First-principles data

Pb2SeTe (space group P4/nmm), (001) surface, 12.6 Å film by DFT (r2SCAN) => valence band maximum below the vacuum level 4.6 eV
In$_{3}$BiSe$_{6}$ (space group No. 11), (0 1 0) facet, thickness t = 4.1 Å by hybrid DFT (HSE06) => valence band maximum below the vacuum level 6.2 eV
HgCd$_{2}$Te$_{3}$ (space group No. 9), (0 1 0) facet, thickness t = 20.7 Å by r2SCAN+D3(BJ) => valence band maximum below the vacuum level 5.4 eV
AlInBP$_{3}$ (space group No. 31), (1 1 0) facet, thickness t = 10.5 Å by HISS => valence band maximum below the vacuum level 5.4 eV
LiO$_{2}$Cl (space group No. 138), two-dimensional crystal, thickness of 3 layers by HSE06+D3 => valence band maximum below the vacuum level 5.8 eV
MnLaSbO$_{6}$ (space group No. 149), (11-20) facet, thickness t = 5.1 Å by r2SCAN+SOC => valence band maximum below the vacuum level 6.5 eV
AlRbPH (space group No. 186), (11-20) facet, thickness t = 5.9 Å by DFT (r2SCAN) => valence band maximum below the vacuum level 3.6 eV
VMgI$_{4}$, neutral I vacancy ($\mathrm{Vac_{I}}$) (next to 1 Mg and 2 V) in a sheet, 36-atom host supercell by DFT (PBEsol) => valence band maximum below the vacuum level 4.2 eV
Bi$_{2}$ZnF$_{12}$ (space group No. 2), two-dimensional crystal, 1L by DFT-LDA => valence band maximum below the vacuum level 10.9 eV
MgCuInTe3 (space group Cm), (010) surface, 4.4 Å film by MS0 => valence band maximum below the vacuum level 5.1 eV
VZnAgO$_{4}$ (space group No. 82), (1 0 0) facet, thickness t = 10.1 Å by HISS => valence band maximum below the vacuum level 8.6 eV
Sr$_{2}$SiO$_{4}$ (space group No. 70), (0 0 1) facet, thickness t = 12.9 Å by hybrid DFT (HSE06) => valence band maximum below the vacuum level 6.8 eV
CdSr$_{2}$O$_{3}$ (space group No. 164), (10-10) facet, thickness t = 12.3 Å by DFT (r2SCAN) => valence band maximum below the vacuum level 4.0 eV
CuSnBiTe3 (space group P21/m), (010) surface, 4.2 Å film by sX-LDA (remark: doubtful: this k-mesh is coarse for a metal) => valence band maximum below the vacuum level 5.2 eV
TaBa$_{2}$RbO$_{5}$ (space group No. 71), (0 1 0) facet, thickness t = 12.9 Å by DFT (r2SCAN) => valence band maximum below the vacuum level 4.8 eV
BiSb$_{3}$Te$_{6}$ (space group No. 6), two-dimensional crystal, 1L by PBE0@PBE => valence band maximum below the vacuum level 5.6 eV
Te2SeO7, Bi substituting for Te in a sheet, 1 in 8 by mBEEF => valence band maximum below the vacuum level 8.5 eV
CuGa2AsSe2 (space group Cmc21), (010) surface, 10.3 Å film by SG4 => valence band maximum below the vacuum level 4.8 eV
Bi$_{3}$AsS$_{3}$ (space group No. 11), (0 1 0) facet, thickness t = 4.1 Å by hybrid DFT (HSE06) => valence band maximum below the vacuum level 5.6 eV
BeGeN$_{2}$ (space group No. 33), (0 1 0) facet, thickness t = 5.9 Å by HISS+SOC => valence band maximum below the vacuum level 7.3 eV
WBaN$_{3}$ (space group No. 12), (1 1 0) facet, thickness t = 14.9 Å by DFT (r2SCAN) => valence band maximum below the vacuum level 2.6 eV
MoCs$_{2}$OBr$_{5}$ (space group No. 107), (1 0 0) facet, thickness t = 15.0 Å by DFT (r2SCAN) => valence band maximum below the vacuum level 6.0 eV
SnGe$_{5}$ (space group No. 11), (0 1 0) facet, film thickness: 8.2 Å, termination: H by DFT (r2SCAN) => valence band maximum below the vacuum level 4.6 eV
Au$_{2}$SrSiSe$_{4}$ (space group No. 23), (1 0 0) facet, thickness t = 9.8 Å by r2SCAN+D4 => valence band maximum below the vacuum level 5.3 eV